DFT results

[r2SCAN+SOC] Ba4SnP(101) surface (#123), t_film = 4.6 Å: near-Fermi-level density of states (DOS, window half-width ≈ 0.2 eV) = 1.038 states/eV per atom
[DFT (PBEsol)] ScCuOS(11-20) surface (#166), t_film = 3.6 Å: electron affinity χ = 3.69 eV
[DFT (PBEsol)] Sc2IrAl (#123): mean atomic volume = 17.5 Å³ per atom
[WC] TiCrC(11-20) surface (#160), t_film = 10.3 Å (remark: doubtful: it includes the strain energy of another functional's geometry): surface energy γ = 3.05 J/m^2
[r2SCAN+rVV10] BiAsSe3 (R3m), sheet, 3 layers: energy of cleavage = 0.33 J/m^2
[SCAN+rVV10] Ag3NO3Se (#161), Sn dopant on a Se site (Sn_Se), 1 out of 4: net spin magnetic moment per cell = 2 μ_B, highest spin magnetic moment among all atomic sites = 0.211 μ_B
[r2SCAN meta-GGA] SrPdAg (#74): calculated VBM–CBM gap = 0.00 eV
[r2SCAN meta-GGA] Pt4GaSn (#123), neutral missing Sn atom (v_Sn), supercell size: 24 atoms: average displacement of first-nearest-neighbor atoms away from the defect site = -0.087 Å, largest displacement of a host atom = 0.087 Å
[HSE03] ZrRuCoGa (F-43m), Mn substituting for Co, 25% Mn: near-Fermi-level density of states (DOS, window half-width ≈ 0.4 eV) = 0.275 states/eV per atom, electron spin polarization in an energy window around EF = 43.69 %, net spin magnetic moment per cell = 4.058 μ_B, highest spin magnetic moment among all atomic sites = 3.907 μ_B
[MS1] InCrS3 (#36), isolated sheet, 2-layer slab: net magnetic moment μ = 0.60 μB/atom
[PBE0] CsHF (C2/m), neutral F vacancy, 24-atom cell: calculated largest gap near EF = 5.840 eV, calculated energy of the lowest unoccupied state relative to the highest occupied state = 1.308 eV, net spin magnetic moment per cell = 1 μ_B, highest spin magnetic moment among all atomic sites = 0.025 μ_B
[r2SCAN meta-GGA] YZrGe(100) surface (#129), t_film = 16.5 Å: surface energy γ = 1.59 J/m^2
[PBEsol+D3] CdZn3S2Se2 (#115), neutral Cd self-interstitial (Cd_i), relative to the pure elements, supercell of 32 atoms (remark: doubtful: it includes the strain energy of another functional's geometry): ΔEf = 3.06 eV
[HSE06 hybrid DFT] SrMg5P4 (#164): unit-cell parameter a = 4.219 Å, lattice parameter c = 13.76 Å, ρ_calc = 2.607 g/cm3, average nearest-neighbor distance = 2.642 Å, smallest interatomic separation = 2.553 Å
[HSE06 hybrid DFT] cubic cadmium peroxide (#205), N dopant on an O site (N_O), 1 out of 16 (remark: doubtful: it includes the strain energy of another functional's geometry): substitutional energy = 2.81 eV
[BEEF-vdW] Ir4CoAl5 (P4/mmm), (110) surface, 8.4 Å film (remark: doubtful: it includes the strain energy of another functional's geometry): surface energy γ = 2.06 J/m^2